First-principles data

PBEsol gives MgCd4Te5 (space group I-4) a hole mass (harmonic mean over directions) of 0.201 m_e, a shear modulus (Hill average) of 13.50 GPa, a Young's modulus (Hill average) of 36.42 GPa, an elastic constant C11 of 54.87 GPa and an elastic constant C12 of 30.85 GPa.
PBEsol+U gives trigonal SrNiTeO₆ (space group No. 149) a mean electronic relative permittivity of 5.323 and a long-wavelength refractive index (mean over directions) of 2.307.
PBEsol gives K2RbBiF6 (space group R3) (+1% biaxial strain in the (11-20) plane) a volume of 21.0 Å³/atom.
r2SCAN predicts that CdMg4SSe4 (space group Imm2) (remark: without LO-TO splitting) has a highest zone-center phonon frequency of 358 cm-1.
HSE06 predicts that cubic Cu₂P (space group No. 225) has a density of states within about 0.2 eV of the Fermi level of 0.327 states/eV per atom and a mean Fermi velocity of 9.272 10⁵ m/s.
PBEsol predicts that Mg3ScGaO6 (space group R3m) has an elastic constant C13 of 96.63 GPa, an elastic constant C33 of 230.0 GPa, an elastic constant C44 of 55.74 GPa, a Poisson's ratio (Hill average) of 0.325, a longitudinal speed of sound in a polycrystal of 7.778 km/s and a transverse speed of sound in a polycrystal of 3.962 km/s.
r²SCAN+D3(BJ)+SOC predicts that trigonal TiVS₂Se₂ (space group No. 164) has a calculated band gap of 0.00 eV.
LDA predicts that SrCa2Te3 (space group P-3m1) has a mean electron effective mass of 0.33 m_e.
HSE06 gives tetragonal Au₂AgIn₂Sn (space group No. 115) (-2.25% biaxial strain in the (001) plane, other dimensions held) a calculated band gap of 0.00 eV.
PBEsol predicts that LuMoN3 (space group Ama2) has a bulk modulus of 140 GPa.
PBEsol gives tetragonal LaScCu₂O₂Te₂ (space group No. 99) a mean electron effective mass of 0.89 m_e.
r2SCAN gives orthorhombic AgCd₂GaSe₂S₂ (space group No. 42) a highest zone-centre vibration of the computed cell of 322.3 cm⁻¹ and an energy of mixing from AgCd2GaS4 and AgCd2GaSe4 in the I-42m structure of 5.336 meV/atom.
PET-OMat-S (machine-learned potential) predicts that monoclinic CdHgZn₄Se₂Te₄ (space group No. 3) has a volume of 26.6 Å³/atom.
r2SCAN gives VHfCN (space group I41md) a density of 10.03 g/cm³, a mean distance to the nearest neighbour of 2.119 Å, a lattice constant a of 4.391 Å, a lattice constant c of 8.773 Å and a mean distance from the Hf site to its 6 nearest neighbours of 2.206 Å.
HSE06 predicts that Ba2ScBiO6 (space group R-3) (+1% biaxial strain in the (0001) plane) has a calculated band gap of 3.54 eV.
r2SCAN gives monoclinic Hf₂AlN (space group No. 12) a volume of 15.7 Å³/atom.
LDA gives rhombohedral Mg₂Zn₃S₄Te (space group No. 160) a volume of 21.9 Å³/atom.
PBEsol gives tetragonal MgAg₂GeSe₄ (space group No. 121) a formation energy of -0.41 eV/atom.
PBEsol predicts that monoclinic HfZr₂PtS₈ (space group No. 12) (remark: doubtful: the gap is so narrow that the bands may be inverted) has a hole mass (harmonic mean over directions) of 0.528 m_e.
PBEsol gives hexagonal RuCo₅ (space group No. 189) a volume of 10.7 Å³/atom.
HSE06 gives orthorhombic NaCaClBr₂ (space group No. 63) a transverse speed of sound in a polycrystal of 1.425 km/s and an elastic Debye temperature of 156.3 K.
PBEsol predicts that orthorhombic Ti₄PdAu (space group No. 65) has a formation energy of -0.41 eV/atom.
PBEsol gives HfMoSn2S8 (space group C2/m) (remark: without LO-TO splitting) a highest zone-center phonon frequency of 337 cm-1.
PBEsol predicts that CrPt4 (space group I4/m) (remark: not the ground state; without LO-TO splitting) has a highest zone-center phonon frequency of 194 cm-1.